Au/Cu(111) (single adatom, 1.5% biaxial tensile strain); transition-state theory on PBEsol with r2SCAN+rVV10's prefactor (remark: not checked against measurements; only a scale, as the barrier is under 3 kT); adatom hop rate per path along the easy diffusion direction at 25 °C 7.9e+10 s⁻¹; adatom hop rate per path along the easy diffusion direction at 100 °C 1.4e+11 s⁻¹; adatom hop rate per path along the easy diffusion direction at 250 °C 2.6e+11 s⁻¹; adatom hop rate per path along the easy diffusion direction at 400 °C 3.6e+11 s⁻¹